Calculated properties

| Crystal | Case | Functional | Internuclear distance of the carbon-hydrogen bond [Å] | C–C bond length [Å] | Vertical distance above the highest heavy atom of the adsorbate-free surface [Å] |
|---|---|---|---|---|---|
| α-cristobalite SiO$_{2}$(101) surface with 4.9 single silanol groups per nm² | C atom (in a molecule with no bond to the surface; bonded to 3 H and C; one of 3 alike) of intact adsorbed tBuCOOH, 0.61 nm⁻² coverage | r²SCAN+rVV10 | 1.09 | 1.53 | 3.8 |